Simulation summary

1. W₂Co₂BAs (Pmn2₁, orthorhombic): DFT-PBEsol enthalpy of formation -0.23 eV atom⁻¹
2. ordered GaSe₀.₅S₀.₅ (R3m, rhombohedral), two-dimensional (2D) nanosheet, number of layers: 1: r2SCAN+D3(BJ) (remark: doubtful: it includes the strain energy of another functional's geometry) enthalpy of formation -0.70 eV atom⁻¹
3. In₂GaAlS₆ (Cm, monoclinic): DFT (LDA) (remark: doubtful: it includes the strain energy of another functional's geometry) enthalpy of formation -0.77 eV atom⁻¹
4. ZnCdRh₄O₈ (F4̄3m, cubic): SevenNet-l3i5 (machine-learned potential) enthalpy of formation -0.85 eV atom⁻¹
5. SnSi₂GeO₈ (Pm, monoclinic): PW91 (remark: doubtful: it includes the strain energy of another functional's geometry) enthalpy of formation -2.03 eV atom⁻¹
6. TaNbW₂SeS₇ (Pm, monoclinic): PBE+D3(BJ) enthalpy of formation -1.02 eV atom⁻¹
7. FeCo₅ (Cm, monoclinic): DFT-PBEsol enthalpy of formation 0.03 eV atom⁻¹
8. In4As3Sb (P-43m): DFT (LDA) enthalpy of formation -0.17 eV atom⁻¹
9. tin disulfide (SnS₂) (Fd3̄m, cubic): PET-MAD-S 1.6 (machine-learned potential) enthalpy of formation -0.52 eV atom⁻¹ [observed: SnS2 (P-3m1): formation enthalpy -154 kJ/mol, or -0.532 eV/atom (298 K)]
10. CdHg₃Zn₄Se₈ (R3m, rhombohedral): r2SCAN+rVV10 (remark: doubtful: it includes the strain energy of another functional's geometry) enthalpy of formation -0.55 eV atom⁻¹
11. CsGaSe₃ (P2₁/c, monoclinic): SevenNet-0 (machine-learned potential) enthalpy of formation -0.79 eV atom⁻¹
12. Ti₄HfRuC₂N₄ (C2, monoclinic): DFT-PBEsol (remark: doubtful: it relaxed to a cell whose proportions differ from the given one's by over 8%) enthalpy of formation -1.26 eV atom⁻¹